Computed values

Crystal & Space group & Case & Theory & Minimum Sn–Sn nearest-neighbor distance [Å] & Closest Sn···Al contact [Å] & Closest Sn···Ni contact [Å] & Minimum Al–Al nearest-neighbor distance [Å] & Closest Al···Ni contact [Å] & Minimum Ni–Ni nearest-neighbor distance [Å] \\
\hline
NiAl & Pm-3m & randomly placed Sn atoms on Al sites, 6.1 per 100 lattice sites, or 12% of the Al sites & PBEsol & 2.96 & 2.85 & 2.51 & 2.77 & 2.38 & 2.70 \\